Simulation summary

Compound & Space group & System & Method & Remark & Result \\
\hline
diamond cubic Si & Fd$\bar{3}$m, #227 & antimony–silicon complex (Sb$_\text{Si}$–Si$_\text{i}$), charge 0, spin 1/2, about Cs symmetry, nucleus: Si with 4 Si at 2.33 to 2.40 Å, 3.21 Å from the atom with the most spin, mean of 2 alike & PBEsol on HSE06 geometries & the isotropic part lacks core polarization & isotropic ²⁹Si hyperfine coupling a -19.5 MHz; axial ²⁹Si hyperfine coupling b (A∥ = a + 2b) -0.95 MHz \\
reaction Al(N(CH3)2)* → Al* + N(CH3)2* on Al-terminated θ-CuAl2(001) & - & - & harmonic transition-state theory on r2SCAN+rVV10//rev-vdW-DF2 & the same calculation in rev-vdW-DF2 missed its lab check on barriers & log10 of the forward rate constant in s⁻¹ (200 °C) 5.8; log10 of the forward rate constant in s⁻¹ (300 °C) 7.1; log10 of the forward rate constant in s⁻¹ (400 °C) 8.0; log10 of the backward rate constant in s⁻¹ (300 °C, per site at unit coverages) 4.9 \\
two-atom system of uncharged Sr and I in free space & - & lowest electronic state found, head-on collision, vs. center-of-mass energy & scalar-relativistic Hartree-Fock & not checked against measurements & distance of closest approach (at 1000 eV) 0.704 Å; distance of closest approach (at 3000 eV) 0.4948 Å \\
the aqueous cleavage of the Si-O bond of Si(CH3)-O at a corner of the cage Si4O6, whose other corners bear H (a cluster model of a low-k organosilicate) by HF2⁻ & - & 3 further explicit waters, etchant at 1 mol/L, associative path & LC-ωPBE-D3(BJ)/SMD//B3LYP-D4 & this method missed its lab check & Gibbs energy of the reactant complex relative to the separated reactants (25 °C) 33.8 kJ/mol; Gibbs energy of the first transition state relative to the separated reactants (Si-F forms, 25 °C) 54.4 kJ/mol; Gibbs energy of the intermediate relative to the separated reactants (adduct, 25 °C) 37.7 kJ/mol; Gibbs energy of the second transition state relative to the separated reactants (Si-O breaks and 2 H transfers, 25 °C) 45.1 kJ/mol; Gibbs energy of the product complex relative to the separated reactants (25 °C) -35.8 kJ/mol \\
bixbyite In$_2$O$_3$ & - & fluorine–fluorine complex (F$_\text{O}$–F$_\text{i}$), charge +1, spin 1/2, about C1 symmetry, nucleus: F with 3 In at 2.16 to 2.31 Å, 1 O at 2.39 Å and 1 F at 2.41 Å, part of the defect, 2.39 Å from the atom with the most spin & r2SCAN on HSE06 geometries & - & net spin on the atom (in its Voronoi cell) 0.032 electrons \\
nonpolar orthorhombic Pbcn polymorph of HfO$_2$ & - & on a (001) polar-phase template at -2% epitaxial strain, each phase in its own minimum-energy orientation & DFT-PBEsol & not checked against measurements & shortest edge of the pseudocubic cell 4.917 Å; middle edge of the pseudocubic cell 5.124 Å; longest edge of the pseudocubic cell 5.734 Å \\
amorphous SiO2 of ordinary density, built by bond switching & - & one Ar atom, at one cell's bottleneck, in a ring of 12 Si and 12 O atoms, centred 2.53 Å from the nearest atom of the undisturbed glass, closest contact Ar to O 2.74 Å & rev-vdW-DF2 on r2SCAN+rVV10 geometries & the same calculation in r2SCAN+rVV10 missed its lab check on average over such films; the glass is a bond-switching model & barrier to permeation (highest point of the easiest path through the glass, relative to the free gas) 0.47 eV; barrier to diffusion (highest point of the easiest path through the glass, relative to the lowest site) 0.70 eV \\
clean ($\bar{1}$11) face of ZrO$_2$ in the monoclinic phase & - & Xe atom (bonded to Zr of the surface) of reacted XeF2 (split into Xe (on Zr) and 2 × F (on Zr)), coverage 0.75 × 10¹⁴ cm⁻² & PBEsol ΔSCF on r2SCAN+rVV10 geometries & its lab check passed, but had no case like this; other products may be lower & core-level Xe 3d5/2 binding energy (from the vacuum level of the adsorbate-free surface, calibrated to one measured line) 675.67 eV \\